## tetragonal TlInTe<sub>2</sub>, element: Tl
PBEsol, harmonic results
root-mean-square displacement of Tl along one axis at 298 K by PBEsol: 0.196 Å